{"formula": "LaCoAl4", "sg": "Cmcm", "xc": "DFT-LDA", "remark": "doubtful: it includes the strain energy of another functional's geometry", "energy of formation [eV per atom]": -0.5}
{"formula": "Ca3Al3Si2TaO14", "sg": "P321", "xc": "WC", "remark": "doubtful: it includes the strain energy of another functional's geometry", "energy of formation [eV per atom]": -3.1}
{"formula": "ordered SrNi2Mg1.5Zn1.5", "sg": "P2/m", "xc": "DFT (r2SCAN)", "energy of formation [eV per atom]": -0.1}
{"formula": "Ca3In3Si2TaO14", "sg": "P321", "xc": "rSCAN", "remark": "doubtful: it includes the strain energy of another functional's geometry", "energy of formation [eV per atom]": -2.8}
{"formula": "YHfGe", "sg": "P4/nmm", "xc": "r2SCAN+SOC", "remark": "doubtful: it includes the strain energy of another functional's geometry", "energy of formation [eV per atom]": -0.8}
{"formula": "C12H8AgN5S3", "sg": "C2", "xc": "rVV10", "remark": "doubtful: it relaxed to a cell whose proportions differ from the given one's by over 8%", "energy of formation [eV per atom]": 0.1}
{"formula": "C22H32Te4", "sg": "P-1", "xc": "SCAN+rVV10", "remark": "doubtful: it includes the strain energy of another functional's geometry", "energy of formation [eV per atom]": 0.0}
{"formula": "MgHg2Te3", "sg": "P-3m1", "xc": "DFT (PBEsol)", "energy of formation [eV per atom]": -0.3}